{"formula": "N on O's site in amorphous In-Zn oxide (In:Zn = 1:2)", "case": "charge +1, as N bonded to an O, with O bonded to Zn at 2.05 Å, In at 2.10 Å, Zn at 2.10 Å, Zn at 2.43 Å, and N bonded to Zn at 1.96 Å, In at 2.17 Å, In at 2.35 Å", "xc": "r2SCAN", "remark": "a learned potential made the glass", "O-N bond length [Å]": 1.565, "harmonic frequency of the defect's highest localized mode with the host clamped [cm-1]": 723, "atoms-in-molecules (AIM) charge on that oxygen atom [e]": -0.93, "atoms-in-molecules (AIM) charge on that nitrogen atom [e]": -0.89}
{"formula": "bare β-Ga2O3(010)", "case": "ordered monolayer of the amine C18H39N (R-NH2 → RNH2*, R = octadecyl), 2.91 molecules per nm², 2 per cell", "xc": "rev-vdW-DF2", "remark": "includes a rearrangement of the surface", "number of tail bonds in the gauche conformation [per cell]": 0, "number of adsorbate–surface bonds averaged over the molecules [per molecule]": 1, "average distance from the adsorbate's N to the surface Ga atoms it is bonded to [Å]": 2.04}